Calculated properties

ordered WS₁.₅Se₀.₅, two-dimensional structure, isotropic in-plane strain of +2% by DFT (PBE) => CBM effective mass 0.29 m0
MgZnHgTe3 [Imm2], +2% biaxial strain in the (001) plane by SCAN => CBM effective mass 0.08 m0
Ga3AlO6 [R3], +3% biaxial strain in the (0001) plane by PBE+D3(BJ) => CBM effective mass 0.23 m0
bismuth selenide iodide (BiSeI) [Pnma, no. 62] by DFT-LDA => CBM effective mass 0.24 m0
Cd5Hg2SeTe6 [Imm2] by DFT (r2SCAN) => CBM effective mass 0.05 m0
AgClLaN [R3m, no. 160] by DFT (PBE) => CBM effective mass 0.36 m0
Ag2BiGaO4 [P-3m1] by DFT (PBEsol) => CBM effective mass 0.38 m0
Ge₂HfO₆Zr [Amm2, no. 38], with the lattice vectors of Ge₂ZrTiO₆ by SCAN => CBM effective mass 0.53 m0
LaLuSi2O7 [C2] by DFT (PBE) => CBM effective mass 0.55 m0
BaHf₂O₆Sr [P4/mmm, no. 123], -1.2% strain applied along the [001] axis by rev-vdW-DF2 => CBM effective mass 0.45 m0
HfO₉Pb₃Ti₂ [Cmmm, no. 65] by DFT-LDA => CBM effective mass 0.68 m0
NaInO2 [R-3m], +1% uniaxial strain along [11-20] by LAK => CBM effective mass 0.30 m0